Computed values

compound; symmetry; method; remark; formation enthalpy [eV/atom]; lab value
IrRh4; R-3m, rhombohedral; PET-OMAD-S (machine-learned potential); -; -0.01; -
VPt2Pd6; Fmmm; GGA-PBEsol; -; -0.23; -
Ti6Bi2N; P-3m1, trigonal; HSE06 hybrid DFT; doubtful: it includes the strain energy of another functional's geometry; -0.58; -
Ca2HfThBr12; Pmm2; DFT-LDA; doubtful: it includes the strain energy of another functional's geometry; -1.99; -
U2N3; P-3m1; GGA-PBEsol; -; -1.41; U2N3 (Ia-3): formation enthalpy -169.4 kcal/mol (298 K, dissociation pressure)
LuNbO4; P2/c, monoclinic; r2SCAN meta-GGA; -; -3.47; -
Zr2TaSi2; P4/mbm, tetragonal; r²SCAN+SOC; -; -0.89; -
Cs2BiF6; P-3m1, trigonal; GGA-PBEsol; -; -2.47; -